DFT results

CaYAgIn (F-43m) was studied in OFR2, where its density of states within about 0.2 eV of the Fermi level equals 0.515 states/eV per atom and its mean Fermi velocity equals 5.630 10⁵ m/s.